Simulation summary

4H-silicon carbide, La on the C site (La$_{\mathrm{C}}$), 4H polytype, hexagonal (h) C site, charge -1, La relaxed off the site, no free-carrier scattering, 1e20 defects/cm³, averaged over directions; HSE06 (partly with r2SCAN force constants) + T-matrix and Boltzmann transport (remark: the same calculation in r2SCAN missed its lab check on dopants that give free carriers; the defect's scattering is probably a little low; from a small supercell, whose images affect the defect strongly); lattice thermal conductivity κ$_L$ at 300 K including only the force-constant perturbation of the defect: 203 W/(m K)